Simulation summary

[r²SCAN] silver tellurate (Ag2TeO4) in Pbam, orthorhombic: electrons per atom (filled shells, Ag 4d) = 9.9, band centre from the Fermi level (filled shells, Ag 4d) = -1.70 eV, electrons per atom (filled shells, Te 5s) = 0.8, band centre from the Fermi level (filled shells, Te 5s) = -10.76 eV, electrons per atom (filled shells, Te 5p) = 1.3, band centre from the Fermi level (filled shells, Te 5p) = -6.61 eV
[r²SCAN] MoNa3H8 in I-42m, tetragonal: electrons per atom (filled shells, Mo 4d) = 5.3, band centre from the valence band top (filled shells, Mo 4d) = -2.18 eV, electrons per atom (filled shells, H 1s) = 1.3, band centre from the valence band top (filled shells, H 1s) = -2.66 eV
[r²SCAN] V4Ge2C in Pbam, orthorhombic: electrons per atom (filled shells, C 2p) = 3.3, band centre from the Fermi level (filled shells, C 2p) = -4.44 eV
[r2SCAN+U] FeSr2O3Cl in P4/nmm, tetragonal: electrons per atom (filled shells, Fe 3d) = 5.7, band centre from the valence band top (filled shells, Fe 3d) = -5.25 eV, electrons per atom (filled shells, O 2p) = 5.3, band centre from the valence band top (filled shells, O 2p) = -2.11 eV, electrons per atom (filled shells, Cl 3p) = 5.7, band centre from the valence band top (filled shells, Cl 3p) = -3.01 eV
[r²SCAN] monoclinic lithium metatitanate: electrons per atom (filled shells, Ti 3d) = 2.0, band centre from the valence band top (filled shells, Ti 3d) = -3.01 eV, electrons per atom (filled shells, O 2p) = 5.1, band centre from the valence band top (filled shells, O 2p) = -2.01 eV
[r²SCAN] AmCs2O2F4 in C2/m, monoclinic: electrons per atom (filled shells, O 2p) = 4.2, band centre from the valence band top (filled shells, O 2p) = -2.85 eV, electrons per atom (filled shells, F 2p) = 5.6, band centre from the valence band top (filled shells, F 2p) = -2.07 eV
[r²SCAN] In2IrZr in Cmcm, orthorhombic: electrons per atom (filled shells, Zr 4d) = 2.9, band centre from the Fermi level (filled shells, Zr 4d) = -2.48 eV, electrons per atom (filled shells, Ir 5d) = 8.1, band centre from the Fermi level (filled shells, Ir 5d) = -2.94 eV, electrons per atom (filled shells, In 5s) = 1.1, band centre from the Fermi level (filled shells, In 5s) = -6.27 eV
[r2SCAN+U] BaTi3(BO3)4 in C2: electrons per atom (filled shells, Ba 5p) = 5.9, band centre from the valence band top (filled shells, Ba 5p) = -12.36 eV, electrons per atom (filled shells, Ti 3d) = 2.0, band centre from the valence band top (filled shells, Ti 3d) = -4.24 eV, electrons per atom (filled shells, B 2p) = 1.0, band centre from the valence band top (filled shells, B 2p) = -6.95 eV
[r²SCAN] AlZn2MgY4 in R-3m, rhombohedral: electrons per atom (filled shells, Y 4d) = 2.4, band centre from the Fermi level (filled shells, Y 4d) = -1.50 eV, electrons per atom (filled shells, Zn 3d) = 9.9, band centre from the Fermi level (filled shells, Zn 3d) = -7.01 eV, electrons per atom (filled shells, Al 3p) = 2.6, band centre from the Fermi level (filled shells, Al 3p) = -1.65 eV
[r²SCAN] GaPd6Ba2B in R-3m, rhombohedral: electrons per atom (filled shells, Ba 5p) = 5.9, band centre from the Fermi level (filled shells, Ba 5p) = -13.45 eV, electrons per atom (filled shells, Pd 4d) = 9.4, band centre from the Fermi level (filled shells, Pd 4d) = -3.03 eV, electrons per atom (filled shells, Ga 4s) = 1.3, band centre from the Fermi level (filled shells, Ga 4s) = -6.75 eV
[r²SCAN] AlZnCa2 in Amm2, orthorhombic: electrons per atom (filled shells, Zn 3d) = 10, band centre from the Fermi level (filled shells, Zn 3d) = -7.15 eV, electrons per atom (filled shells, Al 3p) = 3.4, band centre from the Fermi level (filled shells, Al 3p) = -1.48 eV
[r²SCAN] In2RhBa in Cmcm, orthorhombic: electrons per atom (filled shells, In 5p) = 2.2, band centre from the Fermi level (filled shells, In 5p) = -2.46 eV
[r²SCAN] ScBC in Immm: electrons per atom (filled shells, Sc 3d) = 2.0, band centre from the Fermi level (filled shells, Sc 3d) = -3.20 eV, electrons per atom (filled shells, B 2p) = 2.4, band centre from the Fermi level (filled shells, B 2p) = -5.89 eV, electrons per atom (filled shells, C 2p) = 3.2, band centre from the Fermi level (filled shells, C 2p) = -6.84 eV
[r²SCAN] NiHfSi3 in Cmmm, orthorhombic: electrons per atom (filled shells, Hf 5d) = 3.3, band centre from the Fermi level (filled shells, Hf 5d) = -3.59 eV, electrons per atom (filled shells, Ni 3d) = 8.9, band centre from the Fermi level (filled shells, Ni 3d) = -3.98 eV, electrons per atom (filled shells, Si 3p) = 2.9, band centre from the Fermi level (filled shells, Si 3p) = -5.17 eV
[r²SCAN] YAu in Pnma: electrons per atom (filled shells, Y 4d) = 2.1, band centre from the Fermi level (filled shells, Y 4d) = -2.41 eV, electrons per atom (filled shells, Au 5d) = 9.6, band centre from the Fermi level (filled shells, Au 5d) = -5.21 eV
[r2SCAN+rVV10] Bi2AuBa4 in R-3m, rhombohedral: electrons per atom (filled shells, Bi 6p) = 4.8, band centre from the Fermi level (filled shells, Bi 6p) = -2.13 eV
[r²SCAN] CdSiAsP in Cc: electrons per atom (filled shells, Cd 4d) = 10, band centre from the valence band top (filled shells, Cd 4d) = -8.43 eV, electrons per atom (filled shells, Si 3p) = 2.4, electrons per atom (filled shells, As 4s) = 1.6, band centre from the valence band top (filled shells, As 4s) = -10.75 eV, electrons per atom (filled shells, As 4p) = 4.0
[r²SCAN] NiZrHf in Fmmm, orthorhombic: electrons per atom (filled shells, Hf 5d) = 3.1, band centre from the Fermi level (filled shells, Hf 5d) = -1.74 eV, electrons per atom (filled shells, Zr 4d) = 3.2, band centre from the Fermi level (filled shells, Zr 4d) = -1.59 eV, electrons per atom (filled shells, Ni 3d) = 8.8, band centre from the Fermi level (filled shells, Ni 3d) = -2.38 eV
[r²SCAN] OsLaGe3 in I4mm, tetragonal: electrons per atom (filled shells, Ge 4s) = 1.4, band centre from the Fermi level (filled shells, Ge 4s) = -8.61 eV, electrons per atom (filled shells, Ge 4p) = 2.6, band centre from the Fermi level (filled shells, Ge 4p) = -3.30 eV
[r²SCAN] TlAu5K3 in Imma, orthorhombic: electrons per atom (filled shells, K 3p) = 6.0, band centre from the Fermi level (filled shells, K 3p) = -15.10 eV, electrons per atom (filled shells, Au 5d) = 9.8, band centre from the Fermi level (filled shells, Au 5d) = -4.17 eV, electrons per atom (filled shells, Tl 6s) = 1.5, band centre from the Fermi level (filled shells, Tl 6s) = -6.45 eV
[r2SCAN+rVV10] TlPbI2Cl in Cmcm: electrons per atom (filled shells, I 5p) = 5.3, band centre from the valence band top (filled shells, I 5p) = -1.44 eV, electrons per atom (filled shells, Cl 3p) = 5.5, band centre from the valence band top (filled shells, Cl 3p) = -2.44 eV
[r²SCAN] RhGe2 in C2/m, monoclinic: electrons per atom (filled shells, Rh 4d) = 8.3, band centre from the Fermi level (filled shells, Rh 4d) = -3.23 eV, electrons per atom (filled shells, Ge 4s) = 1.4, band centre from the Fermi level (filled shells, Ge 4s) = -8.71 eV, electrons per atom (filled shells, Ge 4p) = 2.5, band centre from the Fermi level (filled shells, Ge 4p) = -4.04 eV
[r²SCAN] Ir2B3 in P6_3/mmc, hexagonal: electrons per atom (filled shells, Ir 5d) = 7.7, band centre from the Fermi level (filled shells, Ir 5d) = -4.81 eV, electrons per atom (filled shells, B 2p) = 2.4, band centre from the Fermi level (filled shells, B 2p) = -5.96 eV
[r2SCAN+rVV10] Pb(NH3)2F2 in C2/m: electrons per atom (filled shells, H 1s) = 0.4, band centre from the valence band top (filled shells, H 1s) = -6.52 eV, electrons per atom (filled shells, F 2p) = 5.7, band centre from the valence band top (filled shells, F 2p) = -3.24 eV
[r2SCAN+U] beta-ferric oxide: electrons per atom (filled shells, Fe 3d) = 5.6, band centre from the valence band top (filled shells, Fe 3d) = -5.91 eV, electrons per atom (filled shells, O 2p) = 5.2, band centre from the valence band top (filled shells, O 2p) = -3.18 eV
[r²SCAN] SnCdCa in P-62m, hexagonal: electrons per atom (filled shells, Cd 4d) = 10, band centre from the Fermi level (filled shells, Cd 4d) = -9.60 eV, electrons per atom (filled shells, Sn 5s) = 1.7, band centre from the Fermi level (filled shells, Sn 5s) = -7.61 eV, electrons per atom (filled shells, Sn 5p) = 4.2, band centre from the Fermi level (filled shells, Sn 5p) = -2.29 eV
[r2SCAN+rVV10] UCa2Tl2Se6 in C2/m, monoclinic: electrons per atom (filled shells, Tl 6s) = 1.9, band centre from the valence band top (filled shells, Tl 6s) = -3.86 eV, electrons per atom (filled shells, Tl 6p) = 1.0, electrons per atom (filled shells, U 6d) = 2.9, electrons per atom (filled shells, U 5f) = 2.8, band centre from the valence band top (filled shells, U 5f) = -0.88 eV
[r2SCAN+rVV10] Cu2HgGeTeSe3 in Cm: electrons per atom (filled shells, Ge 4p) = 2.3, electrons per atom (filled shells, Te 5s) = 1.8, band centre from the Fermi level (filled shells, Te 5s) = -11.87 eV, electrons per atom (filled shells, Te 5p) = 4.5, band centre from the Fermi level (filled shells, Te 5p) = -3.32 eV, electrons per atom (filled shells, Se 4p) = 4.7
[r²SCAN] Ta2HfP in Cmcm, orthorhombic: electrons per atom (filled shells, Hf 5d) = 3.1, band centre from the Fermi level (filled shells, Hf 5d) = -2.18 eV, electrons per atom (filled shells, Ta 5d) = 4.1, band centre from the Fermi level (filled shells, Ta 5d) = -2.34 eV, electrons per atom (filled shells, P 3p) = 3.6, band centre from the Fermi level (filled shells, P 3p) = -5.12 eV
[r²SCAN] Co2SbTe3 in Pm, monoclinic: electrons per atom (filled shells, Te 5s) = 1.8, band centre from the Fermi level (filled shells, Te 5s) = -12.12 eV, electrons per atom (filled shells, Te 5p) = 4.2, band centre from the Fermi level (filled shells, Te 5p) = -3.99 eV
[r²SCAN] SnIn6Mg2 in P-1, triclinic: electrons per atom (filled shells, In 5s) = 1.3, band centre from the Fermi level (filled shells, In 5s) = -5.10 eV, electrons per atom (filled shells, In 5p) = 2.1, band centre from the Fermi level (filled shells, In 5p) = -3.23 eV, electrons per atom (filled shells, Sn 5s) = 1.6, band centre from the Fermi level (filled shells, Sn 5s) = -6.89 eV
[r²SCAN] InAuPtBa in R3m, rhombohedral: electrons per atom (filled shells, Ba 5p) = 6.0, band centre from the Fermi level (filled shells, Ba 5p) = -13.87 eV, electrons per atom (filled shells, Pt 5d) = 9.3, band centre from the Fermi level (filled shells, Pt 5d) = -2.88 eV, electrons per atom (filled shells, Au 5d) = 9.7, band centre from the Fermi level (filled shells, Au 5d) = -4.79 eV